Compound	Space group	System	Theory	Remark	Result
IGZO (InGaZnO4)	-	oxygen recoil atom, layered, Ga/Zn-ordered structure, axes b < a < c, bonded to 2 Ga and 2 Zn, 182-atom cell at 0 K, kicked along [1 -0.3 -0.75], 42° from pointing at a bonded neighbour, on a line that passes 0.3 Å from the O atom 2.6 Å ahead, one trajectory after a recoil of 24.8 eV	RPBE on r²SCAN geometries	not checked against measurements	energy stored in the relaxed damage 5.44 eV
bare MgO(100)	-	ordered monolayer of the alcohol C10H5F17O (R-OH → RO* + H*, R = 1H,1H,2H,2H-perfluorodecyl, H* on a surface anion)	rev-vdW-DF2	not checked against measurements; a small difference, which magnifies errors; at one density or more, protons moved, so the layer isn't quite the equation's product	reaction energy per added molecule (on going from 2.84 to 3.25 per nm², negative if favourable) -2.6 eV; reaction energy per added molecule (on going from 3.25 to 3.79 per nm², negative if favourable) -0.8 eV
amorphous In-Ga-Zn oxide (In:Ga:Zn = 1:3:6)	-	Zn atom (bonded to 4 O; 4.00 Å from the defect) at an O vacancy (charge 0; the missing O was bonded to 1 In, 1 Ga and 2 Zn; nearest metals In at 1.6 Å, Ga at 1.9 Å, Zn at 2.1 Å, Zn at 2.1 Å and Zn at 3.5 Å)	r2SCAN meta-GGA	such values missed their lab check; a learned potential made the glass	quadrupole coupling C_Q of ⁶⁷Zn 26.7 MHz; field-gradient asymmetry η 0.58
amorphous In-Ga-Zn oxide (In:Ga:Zn = 2:3:1)	-	In atom (bonded to 5 O; 3.14 Å from the defect) at an O vacancy (charge +2; the missing O was bonded to 1 In and 2 Ga; nearest metals Ga at 2.2 Å, In at 2.2 Å, Ga at 2.8 Å, Zn at 3.0 Å and In at 3.1 Å)	r2SCAN meta-GGA	not checked against measurements; a learned potential made the glass; without the cell's charged background, about 0.2 eV higher per unit of positive charge; with the core hole its sign may differ	initial-state In 1s binding-energy shift (relative to its element's mean in the defect-free film) 0.25 eV; initial-state In 1s binding-energy shift (relative to the same atom without the defect) -0.03 eV
Pt2YSi2	I4/mmm	-	LAK	not checked against measurements; the lattice has imaginary phonons at 295 K in one or more functionals	product ρλ of resistivity and mean free path (constant mean free path, along a) 12.7 ×10⁻¹⁶ Ω m²; product ρλ of resistivity and mean free path (constant mean free path, along c) 9.13 ×10⁻¹⁶ Ω m²; product ρλ of resistivity and mean free path (constant mean free path, averaged over directions) 11.2 ×10⁻¹⁶ Ω m²
vapor-phase conversion of YCl3 and SiH2Cl2 into YHCl2 and SiHCl3 by exchange of ligands	-	-	transition-state theory with Eckart tunneling on PBE0-D3(BJ)//ωB97X-D3(BJ)	not checked against measurements; in ωB97M-V at 300 °C it's limited by the products' separation, so only an upper bound	log10 of the rate constant in cm³ molecule⁻¹ s⁻¹ (100 °C, high-pressure limit) -28.4; log10 of the rate constant in cm³ molecule⁻¹ s⁻¹ (200 °C, high-pressure limit) -24.2; log10 of the rate constant in cm³ molecule⁻¹ s⁻¹ (300 °C, high-pressure limit) -21.5; log10 of the rate constant in cm³ molecule⁻¹ s⁻¹ (400 °C, high-pressure limit) -19.5
freestanding GaN thin film with (0001) orientation and 6 cation layers derived from the wurtzite structure (P63mc)	-	2×2 cell, with 4 × (OH⁻ added on the positive face and H⁺ added on the negative face) per 35 Å² cell	r²SCAN+rVV10	not checked against measurements; the relaxation didn't fully converge	mean bond length in cation layer 1 (counted from the polarization's positive face) 2.063 Å; mean bond length in cation layer 2 (counted from the polarization's positive face) 1.921 Å; mean bond length in cation layer 3 (counted from the polarization's positive face) 1.950 Å; mean bond length in cation layer 4 (counted from the polarization's positive face) 1.950 Å; mean bond length in cation layer 5 (counted from the polarization's positive face) 1.952 Å; mean bond length in cation layer 6 (counted from the polarization's positive face) 1.939 Å
clean Mo(110)	-	band of the rock of CH3 bonded to C (the 2nd highest in wavenumber of 3 such; one mode per cell) at the reacting site after the step AlMe2(OiPr) → AlMe(OiPr)* + Me*, 1.1 nm² cell	r²SCAN+rVV10	not checked against measurements; the product may have lower forms	infrared intensity (per cell, field normal to the surface) 1.6 km/mol
gas-phase ligand exchange Ga(CH3)3 + Si(CH3)3(N(CH3)2) → Ga(N(CH3)2)(CH3)2 + Si(CH3)4	-	-	transition-state theory with Eckart tunneling on PW6B95-D3(BJ)//ωB97X-D3(BJ)	not checked against measurements	log10 of the rate constant in cm³ molecule⁻¹ s⁻¹ (100 °C, high-pressure limit) -33.0; log10 of the rate constant in cm³ molecule⁻¹ s⁻¹ (200 °C, high-pressure limit) -29.7; log10 of the rate constant in cm³ molecule⁻¹ s⁻¹ (300 °C, high-pressure limit) -27.5; log10 of the rate constant in cm³ molecule⁻¹ s⁻¹ (400 °C, high-pressure limit) -25.9
SiHCl2 adsorbed on Ni-terminated δ-Ni2Si(100) (axes b < a < c) precovered with 13.4 Si per nm²	-	1.05 nm² cell	rev-vdW-DF2	the surface itself rearranges	shortest bond from adsorbate Si to surface Si 2.35 Å; longest Cl-Si bond length within the adsorbate 2.08 Å; Si-H bond length within the adsorbate 1.49 Å
the gas-phase oxidative addition Ru(CH2CHCH2)2 + H2O → RuH(CH2CHCH2)2(OH)	-	-	ωB97X-D3(BJ)	-	O-H distance (broken bond, in the product) 2.66 Å; O-H Mayer bond order (broken bond, in the product) 0.02; Ru-O distance (new bond in the product) 1.96 Å; Ru-O Mayer bond order (new bond in the product) 0.86; Ru-H distance (new bond in the product) 1.53 Å; Ru-H Mayer bond order (new bond in the product) 0.94
splitting of the Si–Si linkage of SiH3-SiH3 (a cluster representing silicon) by HF dissolved in water	-	2 further explicit waters, etchant at 1 mol/L, associative path	B3LYP-D4/C-PCM	this method missed its lab check	Gibbs energy rise at 25 °C (between the two points that set ωB97M-V's barrier) 138.5 kJ/mol
rutile titanium dioxide	P4_2/mnm	aluminum–fluorine defect pair (Al_Ti–F_O), charge -1, spin 1/2, about C1 symmetry, nucleus: F with 1 Al at 1.91 Å and 2 Ti at 2.18 to 2.20 Å, part of the defect, 4.44 Å from the atom with the most spin	DD-PBE0 on HSE06 geometries	-	isotropic ¹⁹F hyperfine coupling a -0.51 MHz; axial ¹⁹F hyperfine coupling b (A∥ = a + 2b) 0.34 MHz; net spin on the atom (in its Voronoi cell) 0.000 electrons
amorphous SiO2 with 4.1 OH per nm²	-	C atom (in a molecule with no bond to the surface; bonded to 3 H and N) of intact adsorbed HNEtMe, coverage 0.69 per nm²	r²SCAN on r²SCAN+rVV10 geometries	one small patch, and a learned potential made the glass; the surface is metastable, as it has a lower form; at best metastable, as a reacted form is lower	Bader charge of C (ground state) 0.38 e; Bader charge of C (with the core hole, counting its charge) -0.79 e; adsorbate's gain of Bader electrons with the core hole (which overstates the charge transfer) 0.08
abstraction reaction Pt(CH3)2(CO)2 + NH2 → Pt(CH2)(CH3)(CO)2 + NH3 in the gas phase	-	-	transition-state theory with Eckart tunneling on PW6B95-D3(BJ)//ωB97X-D3(BJ)	not checked against measurements	log10 of the rate constant in cm³ molecule⁻¹ s⁻¹ (100 °C, high-pressure limit) -15.6; log10 of the rate constant in cm³ molecule⁻¹ s⁻¹ (200 °C, high-pressure limit) -15.1; log10 of the rate constant in cm³ molecule⁻¹ s⁻¹ (300 °C, high-pressure limit) -14.8; log10 of the rate constant in cm³ molecule⁻¹ s⁻¹ (400 °C, high-pressure limit) -14.5
zincblende zinc selenide	-	nitrogen on the selenium site (N_Se), charge -1, no free-carrier scattering, 1e20 defects/cm³	HSE06 (partly with r²SCAN force constants) + T-matrix and Boltzmann transport	the same calculation in r2SCAN missed its lab check on dopants that give free carriers; the defect's scattering is probably a little low	mean phonon-defect scattering rate (0.5 THz) 0.033 ns⁻¹; mean phonon-defect scattering rate (1 THz) 0.75 ns⁻¹; mean phonon-defect scattering rate (1.5 THz) 5.4 ns⁻¹; mean phonon-defect scattering rate (2 THz) 30 ns⁻¹; mean phonon-defect scattering rate (3 THz) 100 ns⁻¹